DFT results

compound & symmetry & method & absolute local spin moment on U including SOC [Bohr magnetons] \\
\hline
In$_2$U$_3$Se$_6$ & C2/m, no. 12 & r²SCAN+rVV10 & 2.27 \\